| Crystal | Space group | Theory | V/N [Å³ per atom] |
|---|---|---|---|
| Fe4Pt | I4/m | r2SCAN | 12.6 |
| La4GeAs2Te | P2/m | r2SCAN+rVV10 | 30.8 |